{"compound": "Ti₃MoN₂", "space_group": "No. 44", "system": "neutral titanium self-interstitial, under -3% of biaxial strain in the (001) plane ({001} on the underlying tetragonal axes), 30-atom cell", "method": "GGA-PBE", "largest displacement magnitude among host-lattice atoms [angstrom]": 1.182}
{"compound": "Ti₄GaC₂Bi", "space_group": "No. 187", "system": "neutral bismuth monovacancy, 32-atom cell", "method": "GGA-PBE", "DOS within ~0.4 eV of E_F [states/eV per atom]": 0.494}
{"compound": "TiSnSe₄", "space_group": "No. 164", "system": "antimony at the titanium position, 1 in 4", "method": "LAK", "DOS within ~0.4 eV of E_F [states/eV per atom]": 0.166}
{"compound": "Pb₂SSe(112̄0)", "space_group": "No. 166", "system": "6.5 Å film", "method": "r²SCAN", "vacuum work function [eV]": 4.36}